r²SCAN run on H-decorated V_O near the interface of Hf0.5Zr0.5O2/SiO2/Si(001), 0.1 Å on the Hf0.5Zr0.5O2 side of interface 2, the first interface of SiO2 with Hf0.5Zr0.5O2 (remark: one site in one model; the defect moves or rebonds away from this site; includes a wider rearrangement of the stack; a lower structure may be missing; the passivant doesn't stay bonded at the defect; its depth differs with its charge; not checked against measurements) finished: binding energy (positive if bound) relative to interstitial H 4.8 Å into the amorphous Hf0.5Zr0.5O2 (Fermi level at the VBM of Si) = 0.16 eV